Calculated properties

r2SCAN+rVV10 gives the band of the C-C stretch of CH3 bonded to C (mixed with the N-C stretch of CH2 bonded to C and N; the lower in wavenumber of 2 such; one mode per cell) at the reacting site after the step O-H* + Hf(NEtMe)4 → O-Hf(NEtMe)3* + HNEtMe on hydroxylated α-cristobalite SiO₂(101) (single silanols, 4.9 OH/nm²) (1.6 nm² cell) (remark: the product may have lower forms) a mean length of the stretching bonds of 1.524 Å, a Cartesian force constant between the bond's two atoms (along the bond) of 17.6 eV/Å² and a share of the named motion in the band of 28 %.